When the Rh3ZrY2 (10-10) surface [P-3m1, #164] (12.2 Å thick) is calculated with MS-B86bl (remark: doubtful: it includes the strain energy of another functional's geometry), the surface energy per unit area is 1.34 J/m^2.
When the AgPt8 (0001) surface [P-31m, #162] (20.4 Å thick) is calculated with HSE06 (remark: doubtful: it includes the strain energy of another functional's geometry), the surface energy per unit area is 1.55 J/m^2.
We ran HSE06 on the Ni2Ti3Zr2 (010) surface [C2/m, #12] (9.7 Å thick) (remark: doubtful: it includes the strain energy of another functional's geometry) and found that its surface energy per unit area is 2.09 J/m^2.
When the LaMg2As2 (10-11) surface [P-3m1, #164] (10.0 Å thick) is calculated with PBEsol, the surface energy per unit area is 1.09 J/m^2.
When the Ir2Si (111) surface [Fm-3m, #225] (12.9 Å thick) is calculated with PBEsol, the surface energy per unit area is 2.40 J/m^2.
We ran PBEsol on the (110) surface of HfPt2Au [P4/mmm] (12.2 Å film) and found that its surface energy per unit area is 1.50 J/m^2.
We ran HSE06 on the (001) surface of BeP2 [P21/c] (3.4 Å film) and found that its surface energy per unit area is 0.87 J/m^2.
We ran HSE06 on the (001) surface of Sr2NF [Fd-3m] (5.3 Å film) and found that its surface energy per unit area is 0.47 J/m^2.
When the CuRhSe4 (100) surface [P2/m, #10] (19.2 Å thick) is calculated with r2SCAN, the surface energy per unit area is 0.47 J/m^2.
When the WNbHfC3 (11-20) surface [P3m1, #156] (7.9 Å thick) is calculated with PBEsol, the surface energy per unit area is 3.29 J/m^2.
When the Ga3N2P (100) surface [Imm2, #44] (6.8 Å thick) is calculated with r2SCAN+D3(BJ), the surface energy per unit area is 1.30 J/m^2.
We ran r2SCAN on the (001) surface of Zr2N [I41/amd] (11.9 Å film) and found that its surface energy per unit area is 1.82 J/m^2.
When the Ti2BN (001) surface [Cmcm, #63] (7.5 Å thick) is calculated with HSE06 (remark: doubtful: it includes the strain energy of another functional's geometry), the surface energy per unit area is 3.05 J/m^2.
When the SnPd3Mg2 (10-10) surface [P-3m1, #164] (11.7 Å thick) is calculated with r2SCAN, the surface energy per unit area is 1.18 J/m^2.
When the gadolinium sesquisulfide (001) surface [Pnma, #62] (7.5 Å thick) is calculated with r2SCAN (remark: doubtful: it includes the strain energy of another functional's geometry), the surface energy per unit area is 0.79 J/m^2.
We ran r2SCAN+D3(BJ) on the BiInO2 (10-10) surface [P63/mmc, #194] (5.8 Å thick) (remark: doubtful: it includes the strain energy of another functional's geometry) and found that its surface energy per unit area is 0.84 J/m^2.